Calculated properties

Compound, Space group, Case, Functional, Remark, "Superconducting transition temperature from anisotropic Eliashberg theory in r2SCAN, including any correction for spin-orbit coupling [K]"
Li2Nb3O6, No. 193, spin-orbit: if heavy, anisotropic Eliashberg theory in r2SCAN, -, 8.8
TiTc3, No. 225, spin-orbit: if heavy, anisotropic Eliashberg theory in r2SCAN, -, 11.6
CuBeSi, No. 216, spin-orbit: if heavy, anisotropic Eliashberg theory in r2SCAN, -, 3.5
TiNb2, P21/m, -, anisotropic Eliashberg theory in r2SCAN, -, 13.5
cubic titanium trialuminide, -, spin-orbit: if heavy, anisotropic Eliashberg theory in r2SCAN, -, 0.2
Sc3Zr4Tc16Zn, No. 156, -, anisotropic Eliashberg theory in r2SCAN, -, 15.6
La5AsS4, No. 139, -, anisotropic Eliashberg theory in r2SCAN, -, 0.1
Mg3B5C, No. 187, spin-orbit: if heavy, anisotropic Eliashberg theory in r2SCAN, -, 25.1
LaCu4P3, P4/nmm, -, anisotropic Eliashberg theory in r2SCAN, -, 0.0
Sc6Zr2HC6O, No. 225, spin-orbit: if heavy, anisotropic Eliashberg theory in r2SCAN, -, 0.0
Sc2Tc2C3, No. 12, spin-orbit: if heavy, anisotropic Eliashberg theory in r2SCAN, -, 1.6
TiV2C3, No. 11, spin-orbit: if heavy, anisotropic Eliashberg theory in r2SCAN, -, 8.5
Y3ZrO, No. 221, -, anisotropic Eliashberg theory in r2SCAN, -, 0.9
CaGe, No. 63, spin-orbit: if heavy, anisotropic Eliashberg theory in r2SCAN, -, 0.0
La2Y, No. 139, spin-orbit: if heavy, anisotropic Eliashberg theory in r2SCAN, relaxed again to a volume 9% larger than its try's, 11.9
Ga, C2/c, -, anisotropic Eliashberg theory in r2SCAN, relaxed again into space group Cmcm, 6.1
TiMo2, P-3m1, spin-orbit: if heavy, anisotropic Eliashberg theory in r2SCAN, -, 2.3
Sc3ZrN3, No. 8, spin-orbit: if heavy, anisotropic Eliashberg theory in r2SCAN, -, 0.1
LaPdSi3, No. 107, spin-orbit: if heavy, anisotropic Eliashberg theory in r2SCAN, -, 0.6
Nb3B2, No. 127, -, anisotropic Eliashberg theory in r2SCAN, -, 0.0
LiZn2GeO4, No. 121, spin-orbit: if heavy, anisotropic Eliashberg theory in r2SCAN, -, 8.1
Y6Al2C, No. 225, spin-orbit: if heavy, anisotropic Eliashberg theory in r2SCAN, -, 0.6
MgAl2Si2, No. 164, spin-orbit: if heavy, anisotropic Eliashberg theory in r2SCAN, -, 0.0
LiNb2Pd, No. 129, spin-orbit: if heavy, anisotropic Eliashberg theory in r2SCAN, -, 4.4
Y2CuSi3, No. 187, spin-orbit: if heavy, anisotropic Eliashberg theory in r2SCAN, -, 0.9
Ca6Mg2O, No. 225, -, anisotropic Eliashberg theory in r2SCAN, -, 0.0
Mo3GeB4, No. 187, spin-orbit: if heavy, anisotropic Eliashberg theory in r2SCAN, -, 7.3
Mo2TcC, No. 166, spin-orbit: if heavy, anisotropic Eliashberg theory in r2SCAN, -, 15.8
Ba9O8, I4/mmm, spin-orbit: if heavy, anisotropic Eliashberg theory in r2SCAN, -, 0.0
Pd12P2H5, P4mm, spin-orbit: if heavy, anisotropic Eliashberg theory in r2SCAN, -, 15.5
ScZrMo2C4, No. 164, spin-orbit: if heavy, anisotropic Eliashberg theory in r2SCAN, -, 16.6
ScNb4C4N, I4/mmm, spin-orbit: if heavy, anisotropic Eliashberg theory in r2SCAN, -, 14.5